We ran DFT (PBEsol) on interstitial C at the asymmetric 64° grain boundary (8 -9 1 12)/(3 2 -5 -18) in hcp Ru (site ranked 89 of 106 from the most stable by a learned potential, 0.8 solute atoms per nm²) (remark: not checked against measurements) and found that its segregation energy from its most stable site in bulk Ru (negative if bound) is 0.46 eV.